Computed values

Q: What does r²SCAN ΔSCF on r²SCAN+rVV10 geometries give for a C atom (bonded to 2 N, and to Si of the surface) of intact adsorbed 1,3-dimethylimidazol-2-ylidene on amorphous SiO2 bearing 4.1 silicon-bound CH3 groups per square nanometer (adsorption density 0.69 nm⁻²) (remark: its lab check passed, but had no case like this; one small patch, and a learned potential made the glass)?
A: The C 1s core ionization energy (relative to the vacuum level of the surface with no adsorbate, calibrated using one experimental peak) is 291.42 eV.